Calculations on a (010) slab of orthorhombic Y6In5Ga in Cmmm (film 15.6 angstroms in thickness) with r²SCAN yield a work function φ of 3.82 eV.